Zn$_{2}$MgP$_{2}$ (P-3m1) by DFT-HSE06 -> assured hole Fermi surface complexity factor (HSE06) 1.7, assured m*$_{DOS}$,h (HSE06) 1.15 m_0, n-type Fermi surface complexity factor N$_{v}$*K* from HSE06 6.6, HSE06 electron effective mass along the lightest direction 0.22 m_0, m$_{e}$* (HSE06, heaviest direction) 0.23 m_0, HSE06 minimum direct CB1–CB2 splitting near the CBM 1.01 eV
NaBa2SrTi2Ta2O12 (R-3m) by DFT-r2SCAN -> highest magnetic moment on any atom 0.25 μ_B, μ$_{0M}$ 0.00 T, abs(P(E$_{F}$)) 0.00 %, energy of the lowest non-ferromagnetic order relative to the ferromagnetic state -9 meV per magnetic atom